First-principles data

* CuPt3Au3In3 (space group P3m1): PET-OMat-S (machine-learned potential) Voigt–Reuss–Hill shear modulus 21.09 GPa, Young's modulus (Voigt–Reuss–Hill average) 59.60 GPa, single-crystal elastic constant C11 146.7 GPa, single-crystal elastic constant C12 112.5 GPa, single-crystal elastic constant C13 76.75 GPa, single-crystal elastic constant C33 203.3 GPa
* SrMoPO₂ (space group P4/mmm, no. 123), at 16 GPa: PBEsol+DMFT largest local d moment surviving at long times in the paramagnet 0.135 μ_B, largest instantaneous d-electron local moment 1.696 μ_B, m*/m_band 1.119
* Cs2PoI6 (space group Fm-3m): HSE12 theoretical lowest direct bandgap 2.836 eV
* CoNi₃Ge₂ (space group P3m1, no. 156), on the lattice of PtNi3Ge2: optPBE-vdW magnetic moment per atom 0.03 μB/atom
* NiOF₃ (space group C2/m, no. 12), -0.8% uniaxial strain along [010]: r2SCAN+rVV10 (remark: doubtful) strain energy Es 0.278 meV per atom
* La₂Bi₄O₉ (space group C2, no. 5): DFT-PBEsol hole conductivity effective mass (directional harmonic mean) 1.988 m_e
* MgC12, sheet: r2SCAN+rVV10 E_vac − EF 3.39 eV
* CuPdSn6 (space group R-3): SevenNet-l3i5 (machine-learned potential) single-crystal elastic constant C44 5.94 GPa, νH 0.446, isotropic aggregate VP 2.839 km s⁻¹, polycrystalline shear wave velocity 0.887 km s⁻¹, Debye temperature from elastic constants 103.3 K
* La₂Fe₁₇ (space group R3̄m, no. 166): DFT-PBEsol magnetic moment per atom 1.60 μB/atom
* In₂Al₂BP₅ (space group Cm, no. 8), -1.2% biaxial strain in the (010) plane: hybrid DFT (HSE06) volume per atom 19.9 A^3/atom
* β-Sn: WC DOS near EF (about ±0.2 eV) 0.472 states/eV per atom, mean carrier speed at the Fermi energy 12.82 10⁵ m/s
* ordered YTa₀.₅Nb₀.₅N₂O (space group Pm, no. 6): B3LYP theoretical Eg 3.80 eV